{"formula": "InGaZnO4 (amorphous, low density, 5.53 g/cm³)", "case": "O atom (bonded to 1 Ga and 3 Zn; 3.05 Å from the defect) at an O vacancy holding two H (charge 0; as two H on metals; the missing O was bonded to 1 In and 2 Ga; nearest metals Ga at 1.6 Å, In at 2.2 Å, Ga at 2.5 Å, Zn at 2.9 Å and Ga at 3.6 Å)", "xc": "DFT-r2SCAN", "remark": "not checked against measurements; a learned potential made the glass; with the core hole its sign may differ", "O 1s XPS binding energy shift (initial-state approximation) referenced to the mean of all O sites in the defect-free film [eV]": 1.07, "initial-state O 1s core-level binding energy shift relative to the same atom in the defect-free structure [eV]": -0.10}